Computed values

* amorphous SiAlOxNy (Si:Al = 59:41, O:N = 53:47): r²SCAN+rVV10 (remark: a learned potential made the glass) density 2.93 g/cm³
* amorphous Al79La14B7 oxynitride with 10% N: r²SCAN+rVV10 (remark: a learned potential made the glass) density 3.682 g/cm³, Young's modulus 125.695 GPa, mean coordination of the cations 4.706, mean bond length 1.952 Å, formation energy -3.052 eV/atom
* amorphous Hf0.47Ta0.37W0.16O2.345: r²SCAN+rVV10 (remark: a learned potential made the glass) density 7.814 g/cm³, Young's modulus 91.228 GPa, mean coordination of the cations 5.905, mean bond length 2.015 Å, formation energy -3.147 eV/atom
* amorphous Ga0.15Ge0.41Te0.22Se0.22: r²SCAN+rVV10 (remark: a learned potential made the glass) density 5.210 g/cm³, Young's modulus 40.197 GPa, mean coordination 3.282, mean bond length 2.559 Å, formation energy -0.130 eV/atom
* amorphous As0.25Sb0.32Te0.43: r²SCAN+rVV10 (remark: a learned potential made the glass) density 5.724 g/cm³, Young's modulus 23.178 GPa, mean coordination 2.733, mean bond length 2.776 Å, formation energy 0.050 eV/atom
* amorphous HfYZrOxNy (Hf:Y:Zr = 67:19:14, O:N = 53:47): r²SCAN+rVV10 (remark: a learned potential made the glass) density 8.41 g/cm³
* amorphous Ta85Ga8Zr7 oxide: r²SCAN+rVV10 (remark: a learned potential made the glass) density 7.147 g/cm³, Young's modulus 91.828 GPa, mean coordination of the cations 5.594, mean bond length 1.965 Å, formation energy -2.991 eV/atom
* amorphous Hf0.59Si0.23Ta0.11La0.07O2.02: r²SCAN+rVV10 (remark: a learned potential made the glass) density 7.373 g/cm³, Young's modulus 118.300 GPa, mean coordination of the cations 5.855, mean bond length 2.054 Å, formation energy -3.464 eV/atom
* amorphous Ta0.46Ti0.44Ni0.1: DFT (r2SCAN) (remark: a learned potential made the glass; some cells are partly ordered) density 10.7 g/cm³
* amorphous Si0.68Al0.19Zr0.13O1.905: r²SCAN+rVV10 (remark: a learned potential made the glass; the cells have voids) density 2.69 g/cm³
* amorphous Ge0.22Si0.38Te0.4: r²SCAN+rVV10 (remark: a learned potential made the glass) density 4.476 g/cm³, Young's modulus 39.598 GPa, mean coordination 3.190, mean bond length 2.513 Å, formation energy 0.094 eV/atom
* amorphous Bi13Al8Te79 oxide: r²SCAN+rVV10 (remark: a learned potential made the glass) density 5.82 g/cm³